Computed values

formula  space group  method  result
CuO  No. 84  DFT-r2SCAN  degree of spin polarisation of a current flowing in the best direction 0.0 %; maximal altermagnetic spin-splitting energy 0.00 eV; average altermagnetic (AM) splitting of opposite-spin bands 0.000 eV
C5H4OS2  No. 2  r2SCAN+D4  total magnetic moment per atom 0.0 μ_B/atom
KAu  No. 225  r2SCAN+rVV10  ρ 5.55 g cm⁻³; formation energy with respect to competing phases 127 meV per atom; cohesive energy of the solid 2.51 eV per atom
YFeCo  Imma  DFT-r2SCAN  maximum magnetic moment on an individual atom 2.71 μB; magnetization 0.75 T; magnitude of the spin polarization at the Fermi level 40 %; energetic preference for ferromagnetism over the lowest-lying alternative ordering 113 meV per magnetic atom